Calculated properties

RPBE//rev-vdW-DF2 run on N2H4 on Cp-precovered Rh(111) (1.3 Cp/nm²), 1.57 nm² of surface per periodic cell (remark: the same calculation in rev-vdW-DF2 missed its lab check on clean surfaces; the clean surface's cell may differ in width) finished: change in adsorption energy from the clean surface (positive if weaker) = 0.28 eV
r2SCAN with semicore states run on amorphous gallium zinc oxide with an atomic Ga:Zn ratio of 5:1, O atom (bonded to 3 Ga at 1.84 to 2.00 Å), defect-free, melt-quenched sample 5 (remark: such values missed their lab check; a learned potential made the glass) finished: quadrupole coupling C_Q of ¹⁷O = 5.54 MHz
B3LYP-D4/C-PCM with no outer waters run on Fe(C6H5N3)2(H2O)4³⁺ (aq), octahedral, sextet, ligand bound by 2 ring N, protonated at ring N ×2; ligand, in any protonation state: benzotriazole finished: O-H bond length of the most positive H = 0.974 Å, zero-point energy = 830.6 kJ/mol, coordination number of Fe = 6
r²SCAN run on zirconium disilicide (Cmcm), Bi diffusing by the vacancy mechanism, replacing Si, paired with a vacancy on the Si sublattice, axis lengths c < a < b finished: Bader charge of Bi (at the transition state) = -0.38 e, magnetic moment of Bi (at the transition state) = 0 μB, relaxation volume (at the transition state) = 11.3 Å³, shortest Bi-Si distance (at the transition state) = 2.79 Å, shortest Bi-Zr distance (at the transition state) = 2.87 Å
RPBE ΔSCF on r2SCAN+rVV10 geometries run on clean C54-TiSi2(001) slab, C atom (in C3H9Si; bonded to 3 H and Si; one of 2 alike) of reacted SiMe3F (split into C3H9Si (on Si and Ti) and F (on Ti)), surface coverage 0.64 nm⁻² (remark: not checked against measurements; the thin slab distorts; the surface is metastable, as it has a lower form; other products may be lower) finished: core-level C 1s binding-energy shift (relative to C bonded to 3 H and Si in gaseous SiMe3F, after adding the adsorbate-free surface's work function) = -1.99 eV
rev-vdW-DF2 run on gaseous BiBr3 in the saturated vapor over solid BiBr3, layered C2/m structure, 2 f.u. per primitive cell (remark: this method missed its lab check on differences between like compounds; melting and decomposition are ignored; this functional's sublimation energies depend on the pseudopotentials) finished: mole fraction (at the temperature where the vapor pressure is 1 Torr) = 1
r2SCAN+rVV10 run on single W atom on S-deficient freestanding monolayer 1T-TiS2, one S atom removed from the top surface, at the highest point of the minimum-energy path through the sheet (remark: a lower path may be missing) finished: height above the sheet's mid-plane = -1.06 Å, Bader charge of W = 0.88 e, Hirshfeld moment of W = 0.62 μB, net spin moment = 3.99 μB, shortest W-Ti distance = 2.63 Å
r²SCAN run on alpha-alumina, interstitial Rh atom, lowest-energy configuration for each charge state (remark: not checked against measurements) finished: lowest principal value of the elastic dipole (positive if it expands the crystal) (charge +3, Fermi level at the valence band top) = 14.0 eV, middle principal value of the elastic dipole (positive if it expands the crystal) (charge +3, Fermi level at the valence band top) = 14.0 eV, highest principal value of the elastic dipole (positive if it expands the crystal) (charge +3, Fermi level at the valence band top) = 58.7 eV
r2SCAN on HSE06 geometries run on aluminum nitride, Sc-for-Al substitution adjacent to a S-for-N substitution, charge 0, spin 1/2, about Cs symmetry, nucleus: S with 3 Al at 2.19 Å and 1 Sc at 2.39 Å, part of the defect, 2.39 Å from the atom with the most spin (remark: the isotropic part lacks core polarization) finished: isotropic ³³S hyperfine coupling a = -10.9 MHz, axial ³³S hyperfine coupling b (A∥ = a + 2b) = -0.54 MHz
rev-vdW-DF2 run on CH3CH2OH(ads) → CH3CH2O(ads) + H(ads) on Ru(0001) at a CH3 precoverage of 5.9 nm⁻², 1.02 nm² of surface per periodic cell (remark: not checked against measurements) finished: reaction energy (each species adsorbed separately) = -0.68 eV
r2SCAN+rVV10 run on hydroxylated monoclinic HfO2(-111), with 2.3 terminal OH and 2.3 bridging OH per nm², band of the Si-O stretch of O bonded to three Hf and Si (mixed with the bend of OH bonded to two Hf; 2 modes per cell) at the reacting site after the step O-H* + Si2Cl6 → O-Si(SiCl3)Cl2* + HCl (SiCl3 = trichlorosilyl), 1.3 nm² cell (remark: not checked against measurements; the product may have lower forms) finished: infrared intensity (per cell, field normal to the surface) = 47 km/mol
PBEsol on HSE06 geometries run on c-indium oxide, Zn-for-In substitution adjacent to a N-for-O substitution, charge +2, spin 1, on the In site with 6 O at a mean 2.19 Å, about C1 symmetry, nucleus: N with 1 O at 1.26 Å and 1 Zn at 2.21 Å, part of the defect and with the most spin finished: isotropic ¹⁴N hyperfine coupling a = 12.4 MHz, axial ¹⁴N hyperfine coupling b (A∥ = a + 2b) = -15.1 MHz, quadrupole coupling eQVzz/h of ¹⁴N = 1.95 MHz, net spin on the atom (in its Voronoi cell) = 1.115 electrons